Crystal, Symmetry, System, Method, Result
BiOS2Te, P4/nmm, -, TM, DOS within ~0.4 eV of E_F 0.176 states/eV per atom
trigonal lithium potassium sulfate, -, "Zn_Li, sublattice concentration 1/6", r2SCAN meta-GGA, calculated largest gap near E_F 2.765 eV; calculated gap between the highest occupied and lowest unoccupied levels 1.496 eV
CS3Sc4, Cmmm, -, PET-OMAD-S (machine-learned potential), bulk modulus K 107 GPa
zirconium monogermanide (ZrGe), Pnma, "As_Ge, sublattice concentration 1/16", DFT (PBEsol), energy of substitution -0.05 eV
AsGaIn4P4 (1 0 0) surface, Imm2, 4.1 Å thick, r2SCAN+D3(BJ), conduction band minimum below the vacuum level 3.82 eV
La3Pt2Si4, C2/m, "neutral V_La (site 2 of 2), 27 atoms/cell", WC, DOS within ~0.4 eV of E_F 0.620 states/eV per atom
Ta3Sn, P4/mmm, "As substituting for Sn, 1 in 8", r2SCAN meta-GGA, unit cell dimension a 4.417 Å; cell length c 3.765 Å; average bond length at the dopant site (12 nearest neighbors) 2.937 Å; change in average atomic volume -0.895 %
CoTa2V3, R-3m, "neutral Vac_V, 24 atoms/cell", DFT (PBEsol), DOS within ~0.4 eV of E_F 1.114 states/eV per atom